DFT results

[SevenNet-0+D3(BJ) (machine-learned potential)] O4 S3 Sc4 [No. 38]: shear modulus (Hill average) = 46.15 GPa, Young's modulus (Hill average) = 120.7 GPa, Poisson's ratio (Hill average) = 0.308, longitudinal speed of sound in a polycrystal = 6.742 km/s, transverse speed of sound in a polycrystal = 3.550 km/s, elastic Debye temperature = 490.1 K
[Stillinger-Weber (force field)] Cd3ZnS2Te2 [Pmm2]: lowest optical phonon at the zone centre (negative if imaginary) = 58.22 cm⁻¹
[PBEsol] Au3 Cu2 In1 [No. 187]: resistivity times mean free path, ρλ (along c) = 12.85 10⁻¹⁶ Ω m², Poisson's ratio (Hill average) = 0.420, longitudinal speed of sound in a polycrystal = 3.439 km/s, transverse speed of sound in a polycrystal = 1.276 km/s, elastic Debye temperature = 170.9 K
[PBEsol] ordered Ga0.5Al0.5O [No. 166], uniaxial [1-100] strain of +2.4%, laterally clamped (remark: without LO-TO splitting): top optical phonon = 683 cm-1
[PBEsol] F1 N3 Sr1 [No. 11]: lowest optical phonon at the zone centre (negative if imaginary) = 82.67 cm⁻¹, mean electronic relative permittivity = 2.898, long-wavelength refractive index (mean over directions) = 1.702
[DD-RSH-CAM] SrHfO3 (strontium hafnium oxide) [No. 148]: calculated band gap = 7.76 eV; vs experiment: SrHfO3 (cubic perovskite, Pm-3m): band gap 6.1 eV
[PBEsol] Br1 Cl2 Cs4 H1 [No. 10]: static permittivity = 8.4
[r2SCAN] NaBiF4 (sodium bismuth tetrafluoride) [No. 141], fixed AgBiF4 cell: lowest optical phonon at the zone centre (negative if imaginary) = -51.47 cm⁻¹, mean electronic relative permittivity = 2.634, long-wavelength refractive index (mean over directions) = 1.623, birefringence (extraordinary less ordinary index) = 0.070
[PET-MAD-S 1.6 (machine-learned potential)] Ge2 In3 Rh1 Zr3 [No. 189]: volume = 19.5 Å³/atom
[PBEsol] Cl6 Cs1 Sb1 Zn1 [No. 149]: bulk modulus = 16 GPa
[PBEsol] MgCd2ZnSe4 [Pmm2]: transverse speed of sound in a polycrystal = 1.871 km/s, elastic Debye temperature = 211.3 K
[PET-OMAD-S (machine-learned potential)] Ga3In2Bi5 [I-4m2] (remark: without LO-TO splitting): top optical phonon = 173 cm-1